DFT results

DFT-r2SCAN gives Mg5OSe4 (space group Immm) a volume of 18.2 Å³ per atom.